DFT results

| formula | symmetry | system | method | remark | isotropic ¹⁴N hyperfine coupling a [MHz] | axial ¹⁴N hyperfine coupling b (A∥ = a + 2b) [MHz] | quadrupole coupling eQVzz/h of ¹⁴N [MHz] | net spin on the atom (in its Voronoi cell) [electrons] |
|---|---|---|---|---|---|---|---|---|
| wurtzite AlN | P63mc | C on N's site next to C on N's site, charge +1, spin 1/2, about Cs symmetry, nucleus: N with 4 Al at 1.88 to 1.90 Å, 3.23 Å from the atom with the most spin, mean of 2 alike | DD-PBE0 on HSE06 geometries | this charge is never the stable one | 3.90 | 1.15 | -0.33 | 0.021 |